Calculated properties

At the DFT-PBE level, a 2D sheet of GaN shows an electron effective mass of 0.24 m_e.
According to r2SCAN+D3(BJ), NaKO in F4̄3m, no. 216 has an electron effective mass of 0.39 m_e.